Calculated properties

[RPBE-D3//r2SCAN+rVV10] SiCl4 on fluorinated monoclinic HfO2(-111) with 18.3 F/nm², coverage 0.76 per nm², intact (remark: not checked against measurements; the surface is metastable, as it has a lower form): adsorption energy E_ads (negative = exothermic) = -0.37 eV
[r2SCAN+rVV10] α-cristobalite SiO2(101) with 4.9 single silanols per nm², Hf atom (in C12H34HfN4; bonded to 4 N, and to O of the surface) of reacted Hf(NEtMe)4 (turned into C12H34HfN4 (with H2 from the slab, on O)), coverage 0.61 per nm² (remark: other products may be lower): minimum bond distance r_min(Hf–N) = 2.01 Å, Hf-N bond length (max) = 2.41 Å, Hf–O bond length to the surface = 1.99 Å, height z (z = 0 at the top heavy atom of the adsorbate-free surface) = 2.0 Å
[LAK on r2SCAN geometries] amorphous In-Zn oxide (In:Zn = 1:2), Zn atom (bonded to 5 O; 2.96 Å from the defect) at interstitial H (charge -1; as a hydroxyl; nearest metals Zn at 2.4 Å, In at 2.4 Å, In at 2.8 Å, Zn at 3.0 Å and In at 3.0 Å) (remark: such values missed their lab check; a learned potential made the glass; it may ionize in a larger cell; metals trap two of the electrons, and in HSE06 such forms are almost never as stable as charge +1): ⁶⁷Zn quadrupolar coupling constant C_Q = 12.0 MHz
[r2SCAN+rVV10] Si:ZrO2 in the monoclinic P21/c structure at 6.25% cation substitution, the dopants filling consecutive adjacent cation planes normal to the polar phase's c axis, stress-free, Zr30Si2O64 cell (remark: the monoclinic phase is strongly distorted): angle between the a and c axes of the monoclinic cell (β) = 98.5 degrees, volume per cation = 35.04 Å^3
[r2SCAN molecular dynamics] Si(110) surface with every top-layer atom capped by a single H, recoil ejection of H from the surface, kick along the outward normal to the H atom, which has 1 H-Si bond to the surface and is outermost, 1.25 nm² cell at 0 K (remark: not checked against measurements): est. post-escape outward K.E. of H (recoil energy 3.803 eV) = 0.12 eV, est. post-escape outward K.E. of H (recoil energy 5.187 eV) = 1.57 eV
[DD-RSH-CAM] zinc blende Ge0.5Si0.5 (space group No. 216), substitutional vanadium on the Ge site (remark: may be too deep; less sure for a partly filled d or f shell; this method missed its lab check): charge-state transition level (−1/0) referenced to the VBM = 0.24 eV, charge-state transition level (−1/0) under the CBM = 0.77 eV
[one-shot HSE06 on r2SCAN+rVV10 orbitals and geometries] a free-standing (100) film of 6 cation layers cut from β (C2/m) Ga2O3, indexed on a 12.2 × 3.0 × 5.8 Å cell, 2×1 cell, with 2 NH3 taken up on each face per 35 Å² cell (remark: not checked against measurements; some molecules are loosely bound and turn easily; sensitive to the arrangement of H; the k-mesh can miss a band edge): two-surface average ionization energy (IE) = 6.04 eV, χ (mean of both faces) = 1.94 eV, computed energy band gap (counting any surface states) = 4.1 eV
[transition-state theory on rev-vdW-DF2//r2SCAN+rVV10] amorphous Si3N4 with 4.3×10¹⁴ cm⁻² NH2 and 4.3×10¹⁴ cm⁻² NH, bis(cyclopentadienyl)ruthenium adsorbed on a full inhibitor layer of acetylacetone (enol) (bound by Hacac + NH2* → C5H7O2* + NH3; 3.4 per nm²), 1.16 nm² cell, gas at 10 Pa (remark: not checked against measurements; one patch of a glass that a learned potential made; the slab has a lower form; with estimated vibrations): log10 of the equilibrium fractional coverage by the intact molecule at 250 °C, ignoring reactions = -7.9